Crystal	Space group	Case	Method	Remark	Result
rhombohedral LaAlO3	R-3c	Mg on Al's site, with the pure elements as reservoirs	DFT-HSE06	a lower state may be missing; not checked against measurements	E_form (EF at midgap) 1.89 eV; favored charge state for the Fermi level at the gap center -1 e; formation energy E_f of the defect with charge +1 for a Fermi level at the top of the valence band 3.94 eV; formation energy E_f of the defect with charge 0 for a Fermi level at the top of the valence band 4.28 eV; formation energy E_f of the defect with charge -1 for a Fermi level at the top of the valence band 4.63 eV
ordered Mg0.75Cd0.25Te	No. 215	calcium substitutional on cadmium, an ordered alloy, with the pure elements as reservoirs	r2SCAN+rVV10 with HSE06 band edges	not checked against measurements	E_form (EF at midgap) -1.93 eV; favored charge state for the Fermi level at the gap center 0.00 e